monoclinic lanthanum vanadate, sulfur on the oxygen site (site 2 of 4), on 1 of 16 sublattice sites by DFT-PBEsol → substitution energy 3.37 eV
V2HfB6 (P-31m), gallium on the boron site, on 1 of 18 sublattice sites by TM (remark: doubtful: it includes the strain energy of another functional's geometry) → substitution energy 3.72 eV
PdIrBaO6 (P312), neutral hydrogen interstitial, 27-atom cell, μi = μi(pure element) by AM05 (remark: doubtful: it includes the strain energy of another functional's geometry) → formation energy -1.13 eV
face-centered cubic nickel, (111) facet, 8.0 Å thin film by DFT-r2SCAN (remark: doubtful: it includes the strain energy of another functional's geometry) → surface energy 2.12 J/m2; vs observed: Ni (Fm-3m): mean surface energy = 2.28 J/m² (crystal-vapor)
ordered Ge0.4Si0.6 (I-4m2) by DFT-r2SCAN → lattice constant a 3.909 Å, lattice constant c 27.64 Å
Mo3Hf2Si (P63/mmc), neutral vacant molybdenum site, supercell size: 36 atoms by DFT-HSE06 → density of states within about 0.4 eV of the Fermi level 0.578 states/eV per atom
Sn2Mn3 (R-3m) by DFT-PBEsol (remark: not the ground state) → net magnetic moment 0.79 μB/atom
ordered GaP0.625As0.375 (P1), antimony on the arsenic site (site 3 of 3), on 1 of 6 sublattice sites by DFT-PBEsol → computed widest gap near the Fermi level 0.903 eV, computed gap between filled and empty levels 0.903 eV
InMgCa (Pnma), (001) facet, 17.5 Å thin film by r2SCAN+SOC → work function 3.14 eV
Al3AuRh2Zr3 (P-62m) by DFT-HSE06 → computed band gap 0.00 eV
PbMgSe2 (R3m), (11-20) facet, 6.0 Å thin film by DFT-HSE06 → mean distance to the nearest neighbour 2.659 Å, distance between the film's outermost nuclei 4.739 Å, shortest distance between two atoms 2.570 Å
ZnRh2Y2 (Immm), (010) facet, 8.7 Å thin film by HSE03 → density of states within about 0.2 eV of the Fermi level 0.415 states/eV per atom
Pd8Ge (I4/mmm), neutral vacant palladium site (next to 1 Ge and 11 Pd), supercell of 27 atoms, under palladium-rich conditions by DFT-r2SCAN → formation energy 1.27 eV
MnCaCsCl6 (C2), (100) facet, 3.5 Å thin film by DFT (LDA) → net magnetic moment 0.44 μB/atom
HfSn2S3Se3, sheet by DFT-r2SCAN → lattice constant a 3.742 Å, lattice constant b 19.54 Å, height between the outermost atoms 3.113 Å
SnAl3Ga2Ba5 (P-6m2) by DFT-r2SCAN → lattice constant a 5.989 Å, lattice constant c 11.20 Å
SnPt3Sc2 (P-3m1) by DFT-HSE06 → computed band gap 0.00 eV
WNbTaHfSi2 (Cm) by DFT-r2SCAN → transverse speed of sound in a polycrystal 3.112 km/s, elastic Debye temperature 407.6 K
ZnSnSe2 (P63mc), free-standing 2D crystal, layer count 1 by HSE06+D3(BJ) (remark: doubtful) → ionization energy 6.84 eV
AlLa3Mg (Cmcm), (001) facet, 5.4 Å thin film by HSE12 → computed band gap 0.00 eV
WSTe (F-43m) by DFT-r2SCAN → density of states within about 0.4 eV of the Fermi level 0.640 states/eV per atom
Ni4Pd3IrSi8 (Cm), neutral carbon interstitial, 32-atom cell, μi = μi(pure element) by MS1 (remark: doubtful: it includes the strain energy of another functional's geometry) → formation energy 2.59 eV
CrPdAs (P-62m) by DFT-r2SCAN → net magnetic moment 1.05 μB/atom
CoN2O2I (Pnma), neutral vacant nitrogen site (site 2 of 2), supercell size: 48 atoms by r2SCAN+D3(BJ) → net spin moment of the cell 1 μB, largest spin moment on one atom 1.126 μB